Simulation summary

| crystal | system | method | remark | kL (300 K, defect conc. 1e17 cm⁻³) [W m⁻¹ K⁻¹] | κph (T = 300 K, n_def = 1 × 10¹⁸ cm⁻³) [W m⁻¹ K⁻¹] | phonon thermal conductivity at 300 K and a defect density of 1 × 10¹⁹ cm⁻³ [W m⁻¹ K⁻¹] | lattice thermal conductivity at 300 K for a defect concentration of 1 × 10²⁰ cm⁻³ [W m⁻¹ K⁻¹] |
|---|---|---|---|---|---|---|---|
| 4H-SiC | Pd_C, 4H, C(h) site, neutral defect, directionally averaged | r2SCAN + T-matrix and Boltzmann transport | this method missed its lab check | 423 | 391 | 291 | 137 |